| compound | space group | system | expt. | theory | remark | result |
|---|---|---|---|---|---|---|
| zincblende GaAs | #216 | +4.5% [001] uniaxial strain | unstrained GaAs (zincblende, F-43m): band gap = 1.43 eV | HSE | - | calculated VBM–CBM gap 1.07 eV |
| Al1 Ca4 Co3 O10 | #8 | - | - | HSE | - | electronic DOS in a window of about ±0.4 eV centered on the Fermi energy 0.055 states/eV per atom; DOS spin polarization near E_F 65.86 %; largest on-site spin moment 2.959 μB |
| H2 Hg2 O3 | #164 | lattice fixed to that of H₂Cd₂O₃ | - | HSE06+D3(BJ) | - | frequency of the lowest Γ-point optical mode (negative values denote imaginary frequencies) -232.4 cm^-1 |
| Cu2SiO4 | I-42d | - | - | r²SCAN | doubtful | cell volume per atom 11.2 Å^3/atom |